Relaxed structures from a DFT study of C on P's site next to interstitial H in InP (F-43m)

They can include metastable forms and reference structures, such as a clean host or a free molecule. Learned potentials proposed many of the starting structures, and made any amorphous part.

A periodic cell (CHIn128P127), relaxed in r2SCAN:
257
Lattice="-11.8135 11.8135 11.8135 11.8135 -11.8135 11.8135 11.8135 11.8135 -11.8135" pbc="T T T"
P 13.289 10.333 -10.334
In 11.847 8.865 -8.819
In 8.877 11.86 -8.806
P 7.392 7.391 -7.352
P 13.32 7.381 -7.358
P 10.359 10.356 -7.362
P 7.389 13.326 -7.348
In 5.897 5.917 -5.891
In 11.835 5.907 -5.892
In 8.875 8.878 -5.893
In 5.909 11.835 -5.886
P 7.382 4.431 -4.426
P 10.358 7.394 -4.428
P 7.399 10.36 -4.421
In 8.876 5.911 -2.964
In 14.802 5.909 -2.966
In 5.903 8.877 -2.964
In 11.842 8.881 -2.965
In 8.89 11.85 -2.966
In 5.907 14.773 -2.95
P 4.425 4.428 -1.501
P 10.353 4.424 -1.497
P 16.272 4.429 -1.486
P 7.385 7.389 -1.501
P 13.33 7.399 -1.508
P 4.412 10.36 -1.5
P 10.347 10.351 -1.498
P 7.393 13.296 -1.479
P 4.424 16.243 -1.475
In 11.86 5.905 -0.056
In 0.004 0 -0.001
In 2.941 2.949 -0.038
In 8.874 2.939 -0.023
In 14.805 2.943 -0.021
In 20.675 2.937 -0.001
In 5.937 5.877 -0.034
In 2.947 8.867 -0.035
In 8.865 8.873 -0.038
In 5.912 11.805 -0.015
In 11.814 11.81 -0.001
In 2.918 14.775 -0.024
In 5.904 17.709 0.007
In 2.938 20.66 -0.002
P 4.402 1.418 1.386
P 10.354 1.46 1.445
P 13.335 4.434 1.422
P 4.44 7.373 1.413
P 10.396 7.412 1.386
P 4.431 13.303 1.444
P 13.285 -1.472 1.502
P -1.463 1.483 1.486
P 16.253 1.463 1.477
P 1.497 4.436 1.468
P 7.404 4.41 1.453
P 1.473 10.341 1.454
P 7.378 10.317 1.468
P 10.331 13.277 1.486
P 7.389 16.232 1.479
P 1.445 16.25 1.456
P -1.44 19.194 1.545
P 4.425 19.193 1.475
P 19.194 -1.418 1.566
In 5.896 2.847 2.845
In 8.966 5.918 2.845
In 5.902 -2.948 2.947
In 8.876 -0.062 2.883
In 2.955 0.002 2.946
In 11.876 2.938 2.883
In 3.054 5.868 2.918
In 14.761 5.911 2.947
In -0.015 8.85 2.907
In 5.946 8.759 2.918
In 11.812 8.858 2.946
In 2.964 11.828 2.907
In -0.003 14.766 2.95
In 2.94 17.716 2.939
In 11.814 -2.961 2.97
In 17.72 -2.937 3.004
In 14.774 0 2.97
In 0.024 2.959 2.952
In 17.722 2.952 2.953
In -2.94 5.904 2.955
In 8.854 11.789 2.952
In 5.909 14.753 2.955
In -2.936 17.722 3.001
P 7.397 1.392 4.312
P 10.422 4.417 4.312
P 4.437 -1.46 4.429
P 10.333 -1.479 4.425
P 1.508 1.502 4.434
P 13.293 1.481 4.425
P -1.441 4.445 4.437
P 4.515 4.368 4.37
P 16.238 4.43 4.42
P 1.485 7.315 4.38
P 7.446 7.298 4.37
P 13.274 7.376 4.429
P -1.464 10.323 4.42
P 4.498 10.328 4.38
P 10.312 10.305 4.434
P 1.491 13.277 4.42
P 7.369 13.254 4.437
P 4.43 16.241 4.415
P 13.273 -4.426 4.467
P 16.24 -1.459 4.467
P -4.42 13.268 4.459
P -1.455 16.233 4.459
In 6.691 5.123 5.529
In 2.679 9.135 5.593
In 8.7 3.114 5.717
In 11.792 -5.909 5.927
In 2.978 -2.938 5.914
In 8.849 -2.941 5.905
In 14.728 -2.915 5.928
In 0.03 0.027 5.912
In 5.931 0.031 5.886
In 11.732 0.082 5.896
In -2.926 2.977 5.921
In 3.008 2.982 5.901
In 14.755 2.964 5.905
In 11.783 5.882 5.886
In 17.72 5.901 5.894
In -2.948 8.846 5.898
In 8.832 8.806 5.901
In 14.752 8.836 5.914
In -5.907 11.792 5.922
In -0.017 11.831 5.894
In 11.787 11.784 5.912
In 8.837 14.74 5.921
In -2.951 14.765 5.919
In 2.967 14.762 5.898
In 0.041 5.875 5.962
In 5.939 11.772 5.962
H 4.768 7.045 7.025
P 10.193 1.62 7.28
P 4.456 -4.421 7.378
P 10.318 -4.42 7.39
P 16.222 -4.408 7.383
P 7.38 -1.456 7.379
P 1.511 -1.446 7.386
P 13.229 -1.416 7.371
P -1.425 1.522 7.393
P 4.485 1.534 7.397
P 16.233 1.495 7.39
P -4.428 4.435 7.382
P 13.27 4.433 7.379
P 1.615 4.504 7.433
P 10.28 7.328 7.397
P -1.469 7.368 7.377
P 16.235 7.357 7.378
P 7.309 10.199 7.433
P -4.422 10.31 7.385
P 1.473 10.34 7.416
P 13.259 10.303 7.386
P 10.291 13.239 7.393
P -1.47 13.283 7.395
P 4.445 13.282 7.377
P 1.503 16.236 7.385
P 7.379 16.241 7.382
P 6.311 5.503 7.928
C 5.004 6.809 8.07
In 14.75 -5.902 8.849
In 8.819 0.098 8.814
In 11.716 2.994 8.814
In -5.909 8.825 8.847
In -5.911 14.752 8.849
In 8.854 -5.907 8.863
In 5.918 -2.936 8.86
In 11.78 -2.915 8.851
In 2.995 0.04 8.858
In 14.728 0.033 8.851
In 0.083 3.004 8.858
In -2.944 5.888 8.863
In 14.75 5.895 8.86
In 0 8.809 8.879
In 11.773 8.819 8.858
In 8.81 11.731 8.858
In -2.946 11.788 8.858
In 3.005 11.813 8.879
In 0.026 14.759 8.858
In 5.925 14.757 8.863
In 5.747 3.154 8.955
In 3.156 5.954 8.98
In 8.659 6.067 8.955
In 5.859 8.658 8.979
P 10.331 -7.393 10.335
P 7.384 -4.423 10.338
P 13.267 -4.412 10.313
P 4.446 -1.457 10.337
P 10.295 -1.413 10.302
P 13.227 1.519 10.302
P 7.334 1.593 10.282
P -1.45 4.428 10.336
P 10.221 4.48 10.282
P -4.429 7.355 10.327
P 1.516 7.38 10.344
P 13.27 7.368 10.337
P -7.399 10.297 10.306
P -1.46 10.315 10.329
P 4.433 10.298 10.344
P -4.423 13.274 10.316
P 1.498 13.274 10.329
P 7.385 13.263 10.336
P 1.488 1.476 10.356
P 10.337 10.325 10.356
P 4.32 4.404 10.629
P 7.409 7.493 10.629
In 5.918 -5.904 11.821
In 11.822 -5.911 11.798
In 2.967 -2.938 11.811
In 8.852 -2.918 11.79
In 11.794 0.019 11.795
In 5.909 0.061 11.785
In -2.937 2.952 11.812
In 8.835 2.979 11.818
In 0.025 5.901 11.819
In 11.753 5.905 11.785
In -2.943 8.822 11.792
In -5.905 11.767 11.758
In 0.016 11.797 11.803
In 5.913 11.789 11.819
In 2.945 8.869 11.853
In 2.864 2.889 11.977
In 5.904 5.909 11.951
In 8.925 8.949 11.977
P -4.434 10.292 13.235
P 7.395 -7.389 13.293
P 4.434 -4.425 13.288
P 10.324 -4.43 13.257
P 1.48 -1.475 13.293
P 7.377 -1.444 13.27
P 10.324 1.489 13.284
P -1.463 7.374 13.29
P 4.433 1.44 13.358
P 1.418 4.433 13.38
P 7.399 4.414 13.371
P 4.405 7.409 13.368
In 5.911 -2.94 14.752
In 2.949 -0.033 14.808
In 8.861 0.003 14.763
In -0.047 2.937 14.821
In 5.905 2.937 14.815
In -2.952 5.905 14.766
In 2.937 5.907 14.817
P 7.386 -4.43 16.229
P -4.43 7.389 16.234
P 4.432 -1.506 16.269
P 1.458 1.454 16.265
P -1.512 4.425 16.278
P 4.422 4.422 16.275
In 2.936 2.938 17.734
In -5.901 5.907 17.707
P 4.419 1.455 19.199
P 1.453 4.415 19.206
In 2.932 -0.028 20.662
In -0.036 2.923 20.661
P 1.462 1.466 22.129

A periodic cell (CHIn128P127), relaxed in HSE06:
257
Lattice="-11.8042 11.8042 11.8042 11.8042 -11.8042 11.8042 11.8042 11.8042 -11.8042" pbc="T T T"
P 13.273 10.329 -10.33
P 10.327 10.332 -7.379
P 7.381 13.281 -7.378
In 14.749 8.85 -5.903
In 8.851 8.856 -5.904
In 5.904 11.805 -5.904
P 13.28 4.427 -4.429
P 19.18 4.425 -4.425
P 4.428 7.376 -4.426
P 10.328 7.379 -4.429
P 7.384 10.337 -4.424
P 4.429 13.28 -4.425
In 8.852 5.904 -2.955
In 14.758 5.9 -2.954
In 5.902 8.859 -2.954
In 11.801 8.854 -2.952
In 2.952 11.807 -2.95
In 8.864 11.82 -2.954
In 5.904 14.757 -2.949
In 2.954 17.706 -2.945
P 7.374 1.477 -1.479
P 13.271 1.488 -1.467
P 4.423 4.427 -1.478
P 10.327 4.43 -1.479
P 16.233 4.427 -1.476
P 7.377 7.381 -1.478
P 13.285 7.381 -1.482
P 4.428 10.332 -1.475
P 10.33 10.335 -1.476
P 1.475 13.278 -1.469
P 7.379 13.281 -1.473
P 4.424 16.224 -1.468
P 1.474 19.18 -1.473
In 11.802 0.002 0.002
In 8.857 2.947 -0.008
In 20.653 2.946 -0.003
In 2.942 2.957 -0.005
In 14.759 2.952 0.002
In -0.004 5.903 0.005
In 5.901 5.903 -0.009
In 11.817 5.899 -0.013
In 2.945 8.859 -0.005
In 8.847 8.863 -0.005
In 0.003 11.801 0.011
In 5.901 11.808 0.005
In 2.953 14.744 0.015
In -0.005 17.707 0.004
P 7.374 -1.479 1.477
P 13.271 -1.467 1.488
P -1.477 1.476 1.476
P 4.412 1.456 1.455
P 10.326 1.478 1.478
P 16.234 1.471 1.471
P 1.477 4.431 1.484
P 7.378 4.426 1.47
P 13.283 4.43 1.477
P -1.456 7.384 1.498
P 4.426 7.378 1.466
P 10.348 7.392 1.455
P 1.48 10.324 1.487
P 7.373 10.328 1.484
P -1.476 13.28 1.476
P 4.42 13.26 1.498
P 1.472 16.229 1.477
P 7.377 16.228 1.476
P 4.425 19.179 1.476
In 8.857 -0.008 2.947
In 20.653 -0.003 2.946
In 5.907 2.907 2.907
In 11.812 2.947 2.947
In 17.708 2.948 2.948
In 2.928 5.944 2.949
In 8.897 5.898 2.907
In 5.86 8.876 2.949
In -0.015 20.655 2.94
In 2.942 -0.004 2.957
In 14.759 0.002 2.952
In -0.006 2.955 2.955
In -2.948 5.904 2.953
In 14.759 5.904 2.952
In 0.036 8.845 2.992
In 11.808 8.863 2.957
In -2.946 11.801 2.955
In 2.959 11.768 2.992
In 8.849 11.811 2.955
In 0.003 14.75 2.955
In 5.9 14.752 2.953
In 2.948 17.705 2.953
P 19.18 -4.425 4.425
P 4.423 -1.478 4.426
P 10.327 -1.479 4.43
P 16.233 -1.476 4.426
P 1.477 1.484 4.431
P 7.379 1.47 4.425
P 13.283 1.477 4.43
P -1.473 4.432 4.432
P 4.393 4.384 4.384
P 10.334 4.426 4.425
P 16.232 4.425 4.425
P -4.425 7.38 4.428
P 7.42 7.411 4.384
P 13.282 7.381 4.426
P -1.47 10.326 4.431
P 10.32 10.327 4.431
P 1.478 13.274 4.431
P 7.372 13.277 4.432
P -1.477 16.231 4.423
P 4.424 16.229 4.428
P 1.467 19.184 4.419
P 1.53 7.404 4.494
P 4.4 10.274 4.494
In 6.214 5.59 5.589
In 8.852 -2.955 5.904
In 14.758 -2.954 5.9
In -0.004 0.005 5.903
In 5.901 -0.009 5.903
In 11.817 -0.013 5.899
In 2.928 2.949 5.943
In 8.897 2.907 5.897
In -2.948 2.953 5.904
In 14.759 2.952 5.904
In -5.9 5.901 5.901
In 0.02 5.901 5.901
In 11.812 5.903 5.903
In -2.944 8.849 5.907
In 8.855 8.876 5.943
In -5.901 11.804 5.9
In 0.015 11.79 5.909
In 5.903 11.785 5.901
In 2.955 14.748 5.907
In -2.948 14.752 5.9
In 8.851 14.752 5.904
In -5.901 17.705 5.899
In 0 17.705 5.9
In 3.064 8.74 6.123
H 4.895 6.909 6.909
P 4.428 -4.426 7.376
P 10.328 -4.429 7.379
P 1.472 -1.475 7.376
P 7.377 -1.478 7.381
P 13.286 -1.482 7.381
P -1.456 1.498 7.384
P 4.426 1.466 7.378
P 10.348 1.456 7.392
P -4.425 4.428 7.379
P 7.42 4.384 7.41
P 13.282 4.427 7.38
P 1.53 4.494 7.404
P -1.464 7.38 7.38
P 10.338 7.378 7.378
P 16.23 7.376 7.376
P -4.427 10.328 7.375
P 1.481 10.323 7.389
P 7.31 10.274 7.404
P -1.471 13.275 7.374
P 4.424 13.268 7.38
P 10.306 13.26 7.384
P -4.425 16.23 7.376
C 4.256 7.548 7.548
In 3.064 6.123 8.74
In 5.681 8.741 8.741
In 14.749 -5.903 8.85
In 0.036 2.992 8.844
In -2.944 5.907 8.849
In -5.9 8.85 8.85
In -2.952 11.807 8.849
In 8.812 11.768 8.844
In 5.897 14.748 8.849
In -5.904 14.756 8.849
In -0.003 14.756 8.849
In 8.851 -5.904 8.855
In 5.902 -2.954 8.859
In 11.801 -2.952 8.854
In 2.945 -0.005 8.859
In 8.847 -0.004 8.862
In 5.86 2.949 8.876
In 11.808 2.957 8.862
In 8.855 5.944 8.876
In -0.002 8.869 8.868
In 11.809 8.859 8.859
In -8.854 11.807 8.852
In 2.935 11.806 8.868
P 13.273 -10.33 10.328
P 10.327 -7.379 10.331
P 7.384 -4.424 10.336
P 13.276 -4.428 10.329
P 4.428 -1.475 10.332
P 10.33 -1.476 10.335
P 1.48 1.487 10.324
P 7.373 1.484 10.327
P -1.47 4.432 10.326
P 10.32 4.431 10.327
P 4.4 4.494 10.274
P -4.427 7.375 10.328
P 1.481 7.39 10.322
P 7.31 7.404 10.274
P -7.382 10.323 10.322
P -1.488 10.337 10.337
P 4.414 10.323 10.323
P 10.317 10.324 10.324
P 7.372 13.274 10.326
In 5.904 -5.903 11.804
In 8.864 -2.954 11.819
In 2.952 -2.95 11.807
In 0.003 0.011 11.8
In 5.901 0.005 11.808
In -2.946 2.956 11.801
In 2.959 2.992 11.768
In 8.849 2.955 11.81
In -5.901 5.9 11.804
In 0.015 5.91 11.789
In 5.903 5.901 11.784
In -2.952 8.849 11.806
In 8.812 8.845 11.768
In -8.854 8.852 11.807
In 2.935 8.869 11.806
In -5.899 11.791 11.791
In 5.894 11.79 11.789
In 11.793 11.801 11.8
P 7.381 -7.377 13.28
P 4.429 -4.425 13.28
P 1.475 -1.469 13.278
P 7.379 -1.473 13.281
P -1.476 1.477 13.28
P 4.42 1.498 13.26
P 1.478 4.432 13.274
P 7.372 4.432 13.277
P -1.471 7.374 13.275
P 4.424 7.38 13.268
P 10.306 7.384 13.26
P 7.372 10.326 13.274
In 2.953 0.015 14.744
In 0.003 2.956 14.75
In 2.955 5.907 14.748
In 5.897 8.849 14.748
In 5.904 -2.949 14.757
In 5.9 2.953 14.751
In -2.948 5.9 14.752
In 8.851 5.904 14.751
In -5.904 8.849 14.756
In -0.003 8.849 14.756
P 4.424 -1.468 16.223
P 1.472 1.477 16.229
P 7.377 1.476 16.227
P -1.476 4.423 16.231
P 4.425 4.428 16.229
P -4.426 7.376 16.229
P 1.476 7.375 16.231
In 2.954 -2.945 17.706
In -0.005 0.004 17.707
In 2.949 2.953 17.704
In -5.901 5.899 17.705
In 0 5.9 17.705
P 1.475 -1.472 19.18
P 4.425 1.476 19.179
P 1.468 4.42 19.184
In -0.015 2.94 20.655

A periodic cell (CHIn128P127), relaxed in DD-r2SCAN (10.3% exact exchange):
257
Lattice="-11.784 11.784 11.784 11.784 -11.784 11.784 11.784 11.784 -11.784" pbc="T T T"
P 13.249 10.311 -10.312
P 10.308 10.314 -7.366
P 7.367 13.258 -7.364
In 11.783 5.891 -5.894
In 8.835 8.841 -5.893
In 14.723 8.835 -5.892
In 5.893 11.784 -5.893
P 7.366 4.418 -4.42
P 13.257 4.419 -4.42
P 19.147 4.418 -4.417
P 4.42 7.364 -4.418
P 10.31 7.367 -4.421
P 7.371 10.319 -4.416
P 13.253 10.312 -4.42
P 4.42 13.258 -4.417
In 5.889 2.947 -2.949
In 11.781 2.947 -2.949
In 8.836 5.894 -2.949
In 14.732 5.89 -2.948
In 5.891 8.844 -2.948
In 11.78 8.839 -2.946
In 2.946 11.787 -2.944
In 8.848 11.8 -2.948
In 5.892 14.732 -2.943
In 2.948 17.676 -2.939
P 7.361 1.475 -1.475
P 13.249 1.484 -1.465
P 4.415 4.419 -1.475
P 10.309 4.422 -1.475
P 16.204 4.419 -1.473
P 7.364 7.368 -1.475
P 13.262 7.369 -1.478
P 4.419 10.314 -1.472
P 10.311 10.318 -1.472
P 1.472 13.256 -1.466
P 7.365 13.259 -1.47
P 4.415 16.196 -1.464
P 1.471 19.148 -1.469
In 11.781 0.002 0.003
In 8.84 2.943 -0.006
In 14.733 2.947 0.003
In 20.616 2.941 -0.003
In 2.936 2.952 -0.004
In -0.005 5.893 0.005
In 5.89 5.893 -0.008
In 11.795 5.889 -0.011
In 2.939 8.844 -0.004
In 8.831 8.847 -0.004
In 0.002 11.781 0.011
In 5.89 11.788 0.005
In 2.947 14.719 0.016
In -0.006 17.677 0.005
P 7.361 -1.475 1.475
P 13.249 -1.465 1.484
P -1.475 1.474 1.474
P 4.404 1.455 1.455
P 10.307 1.476 1.476
P 16.206 1.468 1.468
P 1.473 4.424 1.482
P 7.364 4.419 1.47
P 13.259 4.422 1.475
P -1.454 7.371 1.496
P 4.417 7.366 1.465
P 10.328 7.38 1.455
P 1.476 10.307 1.485
P 7.36 10.311 1.482
P 4.412 13.238 1.496
P -1.475 13.258 1.475
P 1.469 16.202 1.475
P 7.364 16.2 1.474
P 4.417 19.147 1.474
In 5.889 -2.949 2.947
In 8.84 -0.006 2.943
In 14.733 0.003 2.947
In 20.616 -0.003 2.941
In 5.894 2.906 2.906
In 11.79 2.943 2.944
In 17.676 2.943 2.943
In -2.944 5.894 2.949
In 2.921 5.933 2.944
In 8.878 5.889 2.906
In 14.733 5.894 2.947
In 5.85 8.862 2.944
In 5.889 14.727 2.948
In 2.943 17.675 2.948
In -0.016 20.62 2.935
In 2.936 -0.004 2.953
In -0.008 2.95 2.95
In 0.034 8.83 2.987
In 11.787 8.848 2.953
In 2.953 11.749 2.987
In -2.942 11.781 2.951
In 8.833 11.791 2.95
In 0.002 14.725 2.951
P 13.257 -4.421 4.419
P 19.147 -4.417 4.418
P 4.415 -1.475 4.42
P 10.309 -1.475 4.422
P 16.204 -1.473 4.419
P 1.473 1.481 4.424
P 7.364 1.469 4.419
P 13.259 1.475 4.422
P -1.472 4.425 4.425
P 4.383 4.381 4.381
P 10.314 4.419 4.419
P 16.204 4.418 4.418
P -4.419 7.367 4.421
P 7.402 7.4 4.381
P 13.259 7.368 4.42
P -1.469 10.309 4.425
P 10.302 10.311 4.424
P 1.475 13.252 4.425
P 7.359 13.255 4.425
P -1.475 16.204 4.417
P 4.416 16.202 4.421
P 1.464 19.152 4.413
P 1.525 7.391 4.486
P 4.393 10.258 4.486
In 6.189 5.595 5.595
In 8.836 -2.95 5.894
In 14.732 -2.949 5.89
In -0.005 0.005 5.894
In 5.89 -0.008 5.893
In 11.795 -0.011 5.89
In -2.944 2.948 5.895
In 2.921 2.944 5.933
In 8.878 2.906 5.889
In 14.733 2.947 5.894
In -5.891 5.891 5.891
In 0.018 5.891 5.891
In 11.791 5.893 5.893
In -2.94 8.834 5.898
In 8.839 8.862 5.933
In -5.892 11.785 5.891
In 0.016 11.768 5.9
In 5.892 11.766 5.891
In -2.943 14.727 5.891
In 2.949 14.723 5.898
In 8.835 14.727 5.894
In -5.892 17.675 5.89
In 3.06 8.723 6.106
H 4.893 6.89 6.89
P 4.42 -4.418 7.364
P 10.31 -4.421 7.367
P 7.364 -1.475 7.368
P 13.261 -1.478 7.369
P -1.454 1.496 7.372
P 4.417 1.464 7.366
P 10.328 1.455 7.38
P -4.419 4.421 7.368
P 7.402 4.381 7.4
P 13.259 4.419 7.369
P 1.525 4.485 7.391
P -1.462 7.367 7.368
P 10.319 7.366 7.366
P 16.201 7.364 7.364
P -4.42 10.311 7.364
P 1.482 10.302 7.375
P 7.298 10.258 7.391
P 4.416 13.246 7.368
P 10.288 13.238 7.372
P -1.468 13.252 7.362
C 4.254 7.529 7.529
In 3.06 6.106 8.723
In 5.677 8.723 8.723
In 8.835 -5.893 8.841
In 14.723 -5.892 8.835
In 5.892 -2.949 8.844
In 11.78 -2.946 8.84
In 2.94 -0.004 8.844
In 8.831 -0.004 8.848
In 0.034 2.987 8.831
In 11.787 2.952 8.848
In -2.94 5.897 8.834
In -5.891 8.835 8.836
In 11.788 8.844 8.844
In 8.796 11.749 8.831
In -8.84 11.788 8.838
In -2.947 11.787 8.835
In 5.886 14.723 8.834
In 5.85 2.944 8.862
In 8.839 5.933 8.862
In -0.001 8.853 8.853
In 2.931 11.784 8.853
P 13.249 -10.312 10.312
P 10.308 -7.366 10.314
P 7.371 -4.416 10.32
P 13.253 -4.42 10.312
P 4.42 -1.472 10.315
P 10.311 -1.473 10.318
P 1.476 1.484 10.307
P 7.36 1.482 10.311
P -1.469 4.424 10.309
P 10.302 4.424 10.311
P 4.393 4.485 10.258
P -4.42 7.363 10.311
P 1.482 7.375 10.302
P 7.298 7.391 10.258
P -7.37 10.306 10.306
P -1.485 10.319 10.319
P 4.408 10.302 10.302
P 10.299 10.307 10.307
P 7.359 13.252 10.309
In 2.953 2.987 11.749
In 8.796 8.83 11.749
In 5.893 -5.893 11.785
In 2.946 -2.944 11.788
In 8.848 -2.948 11.8
In 0.002 0.011 11.781
In 5.89 0.005 11.789
In 8.833 2.95 11.791
In -2.942 2.951 11.781
In -5.892 5.89 11.785
In 0.016 5.9 11.768
In 5.892 5.891 11.766
In -8.84 8.838 11.788
In -2.947 8.835 11.787
In 2.931 8.853 11.784
In -5.89 11.773 11.773
In 5.883 11.768 11.768
In 11.772 11.781 11.781
P 4.412 1.496 13.238
P 4.416 7.367 13.246
P 10.288 7.371 13.238
P 7.367 -7.364 13.258
P 4.421 -4.417 13.258
P 1.472 -1.466 13.256
P 7.365 -1.47 13.259
P -1.474 1.475 13.258
P 1.475 4.424 13.252
P 7.359 4.425 13.255
P -1.468 7.361 13.252
P 7.359 10.309 13.252
In 5.893 -2.943 14.733
In 2.947 0.016 14.719
In 5.889 2.948 14.727
In 0.002 2.951 14.725
In -2.943 5.891 14.727
In 2.949 5.897 14.723
In 8.835 5.894 14.727
In -0.003 8.835 14.731
In 5.886 8.834 14.723
P 4.416 -1.465 16.197
P 1.469 1.475 16.202
P 7.364 1.474 16.201
P -1.475 4.417 16.204
P 4.416 4.421 16.202
P -4.418 7.364 16.202
In 2.948 -2.94 17.676
In -0.006 0.005 17.677
In 2.943 2.948 17.675
In -5.891 5.89 17.675
In -0.001 5.89 17.675
P 1.471 -1.469 19.148
P 4.417 1.474 19.147
P 1.464 4.412 19.152
In -0.016 2.935 20.62
